Computed values

## diamond cubic Si [Fd-3m], Sn on Si's site next to interstitial Na, charge +1, atom: Na with 9 Si at 2.51 to 2.80 Å and 1 Sn at 2.83 Å, part of the defect
PBEsol ΔSCF on r2SCAN geometries results
remark: such values missed their lab check, which had only other elements; one k-point can split like atoms by about 0.3 eV
Na 1s core-level binding energy shift relative to interstitial Na in charge state +1: 0.01 eV